{"compound": "ε-Au3In", "system": "cell chosen so that a < b", "method": "TASK", "remark": "not checked against measurements", "Sharvin conductance per unit area through the (111) plane [×10¹⁵ S/m²]": 0.807, "orientation-averaged ballistic conductance per unit area [×10¹⁵ S/m²]": 0.803}